TASK predicts that an O vacancy with added NH near the interface of monoclinic HfO2(001) on amorphous SiO2 (6.2 Å into the amorphous SiO2 from interface 1) (remark: one site in one model; shallow levels aren't counted) has a stable charge q for EF at the VBM of monoclinic HfO2 of 1 e and a most stable charge state with the Fermi level at the conduction-band minimum of monoclinic HfO2 of 0.00 e.